{"compound": "amorphous In-Ga-Zn oxide (In:Ga:Zn = 1:3:2)", "system": "nearest metal to an H on metal at an O vacancy holding one H (charge +1)", "method": "LAK on r2SCAN geometries", "remark": "such values missed their lab check; a learned potential made the glass", "size of the quadrupole coupling C_Q of ⁶⁷Zn (mean over 4 sites where that is Zn) [MHz]": 21.2, "size of the quadrupole coupling C_Q of ⁶⁷Zn (lowest of 4 sites where that is Zn) [MHz]": 18.4, "size of the quadrupole coupling C_Q of ⁶⁷Zn (highest of 4 sites where that is Zn) [MHz]": 23.5, "scatter (1σ) of the size of the quadrupole coupling C_Q of ⁶⁷Zn (over 4 sites where that is Zn) [MHz]": 2.2}
{"compound": "a-InZnO (In:Zn = 1:2)", "system": "metal atom (of those within 4 Å) whose 1s level changes most at interstitial H (charge +1)", "method": "HSE06 on r2SCAN geometries", "remark": "such values missed their lab check; a learned potential made the glass; some sites aren't minima in HSE06; some sites include a lasting rearrangement of the glass", "size of the quadrupole coupling C_Q of ⁶⁷Zn (mean over 21 sites where that is Zn) [MHz]": 23.8, "size of the quadrupole coupling C_Q of ⁶⁷Zn (lowest of 21 sites where that is Zn) [MHz]": 8.5, "size of the quadrupole coupling C_Q of ⁶⁷Zn (highest of 21 sites where that is Zn) [MHz]": 52.2, "scatter (1σ) of the size of the quadrupole coupling C_Q of ⁶⁷Zn (over 21 sites where that is Zn) [MHz]": 10.0, "size of the quadrupole coupling C_Q of ⁶⁷Zn (mean over the 17 sites where it's bonded to 4 O) [MHz]": 22.5, "size of the quadrupole coupling C_Q of ⁶⁷Zn (mean over the 3 sites where it's bonded to 5 O) [MHz]": 22.2}